crystal	symmetry	system	theory	surface energy [J/m²]
Pt7Au2(0001) slab	P-31m	13.7 Å film	GGA-PBEsol	1.8
IrNi2Sb6	P-31m	(10-11) surface, 11.3 Å film	GGA-PBEsol	1.0
VHf3NbC5	Imm2	(010) surface, 6.7 Å film	r²SCAN	1.6
nickel monoboride (NiB)	I41/amd	(110)-oriented surface, 4.1 Å film	MACE-MPA-0 (machine-learned potential)	1.7